First-principles data

r2SCAN meta-GGA predicts that Ti$_{2}$NiRu (P4/mmm) has a ratio of absorption cross-section to particle volume for a small sphere suspended in water at wavelengths of 400 to 700 nm of 8.1 μm²/μm³ and a ratio of absorption cross-section to particle volume for a small sphere suspended in water at wavelengths of 700 to 1350 nm of 5.6 μm²/μm³.
r2SCAN+rVV10 predicts that HfTeS (C2/m) has a ratio of absorption cross-section to particle volume for a small sphere suspended in water at wavelengths of 400 to 700 nm of 13 μm²/μm³ and a ratio of absorption cross-section to particle volume for a small sphere suspended in water at wavelengths of 700 to 1350 nm of 3.5 μm²/μm³.
r2SCAN meta-GGA predicts that CeRh2As2 (P4/nmm) has a ratio of absorption cross-section to particle volume for a small sphere suspended in water at wavelengths of 400 to 700 nm of 16 μm²/μm³ and a ratio of absorption cross-section to particle volume for a small sphere suspended in water at wavelengths of 700 to 1350 nm of 5.9 μm²/μm³.
r2SCAN meta-GGA predicts that NdAl2Ge2 (P-3m1) has a ratio of absorption cross-section to particle volume for a small sphere suspended in water at wavelengths of 400 to 700 nm of 11 μm²/μm³ and a ratio of absorption cross-section to particle volume for a small sphere suspended in water at wavelengths of 700 to 1350 nm of 7.5 μm²/μm³.
r2SCAN meta-GGA gives La$_{2}$Mg$_{3}$Sn$_{4}$ (Cmce) a ratio of absorption cross-section to particle volume for a small sphere suspended in water at wavelengths of 400 to 700 nm of 15 μm²/μm³ and a ratio of absorption cross-section to particle volume for a small sphere suspended in water at wavelengths of 700 to 1350 nm of 5.1 μm²/μm³.
r2SCAN meta-GGA predicts that SrPtAuIn$_{2}$ (P4/nmm) has a ratio of absorption cross-section to particle volume for a small sphere suspended in water at wavelengths of 400 to 700 nm of 29 μm²/μm³ and a ratio of absorption cross-section to particle volume for a small sphere suspended in water at wavelengths of 700 to 1350 nm of 4.4 μm²/μm³.
r2SCAN meta-GGA gives Ti$_{3}$Si (Pm$\bar{3}$m) a ratio of absorption cross-section to particle volume for a small sphere suspended in water at wavelengths of 400 to 700 nm of 16 μm²/μm³ and a ratio of absorption cross-section to particle volume for a small sphere suspended in water at wavelengths of 700 to 1350 nm of 4.6 μm²/μm³.
r2SCAN meta-GGA predicts that TiTaNb$_{4}$ (C2/m) has a ratio of absorption cross-section to particle volume for a small sphere suspended in water at wavelengths of 400 to 700 nm of 15 μm²/μm³ and a ratio of absorption cross-section to particle volume for a small sphere suspended in water at wavelengths of 700 to 1350 nm of 3.7 μm²/μm³.
r2SCAN meta-GGA predicts that Sc2Cu3Zn (P63/mmc) has a ratio of absorption cross-section to particle volume for a small sphere suspended in water at wavelengths of 400 to 700 nm of 24 μm²/μm³ and a ratio of absorption cross-section to particle volume for a small sphere suspended in water at wavelengths of 700 to 1350 nm of 5.1 μm²/μm³.
r2SCAN meta-GGA gives VFe4Rh (Cmmm) a ratio of absorption cross-section to particle volume for a small sphere suspended in water at wavelengths of 400 to 700 nm of 9.2 μm²/μm³ and a ratio of absorption cross-section to particle volume for a small sphere suspended in water at wavelengths of 700 to 1350 nm of 5.3 μm²/μm³.
r2SCAN meta-GGA predicts that NbMoZn$_{4}$ (F$\bar{4}$3m) has a ratio of absorption cross-section to particle volume for a small sphere suspended in water at wavelengths of 400 to 700 nm of 11 μm²/μm³ and a ratio of absorption cross-section to particle volume for a small sphere suspended in water at wavelengths of 700 to 1350 nm of 4.1 μm²/μm³.
r2SCAN meta-GGA gives Y$_{2}$ScHfAs$_{4}$ (P2/m) a ratio of absorption cross-section to particle volume for a small sphere suspended in water at wavelengths of 400 to 700 nm of 12 μm²/μm³ and a ratio of absorption cross-section to particle volume for a small sphere suspended in water at wavelengths of 700 to 1350 nm of 8.1 μm²/μm³.